First-principles data

Calculations on three-coordinated O vacancy next to Ta and Al dopants in the polar phase of HfO2 (Δμ(O) = −4 eV) with HSE06 yield a depth of the first electron of 2.44 eV, an optical depth of the first electron of 3.58 eV, a correlation energy U of 0.536 eV and a binding energy of 0.776 eV.